First-principles data

* h-BN, vacancy–silicon defect pair (Va(N)–Si(B)), at the measured lattice, charge +1, spin 1/2, about C2 symmetry, nucleus: B with 3 N at 1.42 to 1.45 Å, 2.48 Å from the atom with the most spin, mean of 2 alike: hybrid DFT (HSE06) quadrupole coupling eQVzz/h of ¹¹B 3.81 MHz, field-gradient asymmetry η 0.16, net spin on the atom (in its Voronoi cell) 0.005 electrons, net s spin on the atom (in its PAW sphere) 0.002 electrons, net p spin on the atom (in its PAW sphere) 0.003 electrons